Ba8Cu3Au3Zn2 (Fmm2), Fmm2 order with 25% unlike pairs; r2SCAN+SOC (remark: doubtful: it includes the strain energy of another functional's geometry); energy relative to the Fmm2 order with 100% unlike pairs -1.686 meV/atom